First-principles data

| crystal | case | functional | remark | result |
|---|---|---|---|---|
| Nb5Si3 on Si(001), with segregated Y | - | r2SCAN with HSE06 band edges | this method failed its lab check | φ$_{Bn}$ 0.27 eV; φ$_{Bp}$ 0.85 eV |
| NaTmS$_{2}$(10$\bar{1}$4) (R$\bar{3}$m)/Rb$_{2}$Te(110) (Fm$\bar{3}$m) heterojunction | - | r2SCAN+rVV10 with HSE06 band edges | 4f levels left out | valence-band edge of NaTmS$_{2}$ above that of Rb$_{2}$Te -0.95 eV; conduction-band edge of NaTmS$_{2}$ above that of Rb$_{2}$Te -0.30 eV |
| TiO2-terminated BaTiO$_{3}$(001) (cubic perovskite type)–Rh(111) interface | - | r2SCAN+rVV10 | this method failed a lab check: a work of adhesion's change between two substrates | work of separation W$_{sep}$ 1.96 J/m²; work of adhesion W$_{ad}$ (at most 2γ_metal) 1.96 J/m²; wetting angle θ 105 deg |
| LiOH (2L) | - | r2SCAN+rVV10 | - | ideal work of separation 0.303 J/m²; shear-mode force constant per unit area 6.0 GPa/nm; gap between the layers' outermost nuclei 0.581 Å |
| ZrSi$_{2}$(010) (Cmcm) deposited on ZnGeAs$_{2}$(100) (I$\bar{4}$2d) | - | r2SCAN+rVV10 with HSE06 band edges | this method failed a lab check: a barrier's change between two metals on one substrate | φ$_{Bn}$ 0.71 eV; φ$_{Bp}$ 0.31 eV |
| BAs(110) (F$\bar{4}$3m) with a CsH(100) (Fm$\bar{3}$m) overlayer | - | r2SCAN+rVV10 | - | work of separation W$_{sep}$ 0.23 J/m²; minimum interfacial distance 3.71 Å; interface dipole potential -1.31 eV |
| Sn in place of Si at the interface of CoSi2(110) on Si(110) | 1.59×10¹⁴ per cm² | HSE06 | an idealized interface; the same calculation in r2SCAN failed its lab check | Schottky barrier height for electrons, φ$_{Bn}$ 0.41 eV; barrier height for hole injection from the contact 0.74 eV |
| Fm-3m PtSn2(110) on I-42m Cu2CdGeTe4(001) | - | r2SCAN+rVV10 | - | minimum interfacial distance 2.53 Å; interface dipole potential -0.17 eV |
| CoSi2 on Ga2AsSb(001) | - | r2SCAN with HSE06 band edges | this method failed a lab check: a barrier's change between two contacts on one III–V crystal; this method failed a lab check: a barrier's change between two nitrides or other such compounds on Si or Ge | φ$_{Bn}$ 0.16 eV; φ$_{Bp}$ 0.25 eV |
| Li$_{3}$As(0001) (P6$_{3}$/mmc) with a Ti$_{2}$AlC(0001) (P6$_{3}$/mmc) overlayer | - | r2SCAN+rVV10 | this method failed a lab check: work of separation | work of separation W$_{sep}$ 1.32 J/m² |
| Ca$_{2}$Pt$_{3}$O$_{8}$(0001) (R$\bar{3}$m)/4H SiC(0001)A heterojunction | - | r2SCAN+rVV10 with HSE06 band edges | - | valence-band edge of Ca$_{2}$Pt$_{3}$O$_{8}$ above that of SiC -0.59 eV; conduction-band edge of Ca$_{2}$Pt$_{3}$O$_{8}$ above that of SiC -0.77 eV |
| In$_{0.4375}$Al$_{0.5625}$As$_{0.1875}$P$_{0.8125}$/Al$_{0.3125}$Ga$_{0.6875}$As heterostructure, pseudomorphic on GaAs(001) | - | HSE06 with spin–orbit coupling | - | conduction-band edge of Al$_{0.3125}$Ga$_{0.6875}$As above that of In$_{0.4375}$Al$_{0.5625}$As$_{0.1875}$P$_{0.8125}$ 0.108 eV; valence-band edge of In$_{0.4375}$Al$_{0.5625}$As$_{0.1875}$P$_{0.8125}$ above that of Al$_{0.3125}$Ga$_{0.6875}$As -0.497 eV; computed bandgap of In$_{0.4375}$Al$_{0.5625}$As$_{0.1875}$P$_{0.8125}$ 2.107 eV; computed bandgap of Al$_{0.3125}$Ga$_{0.6875}$As 1.718 eV |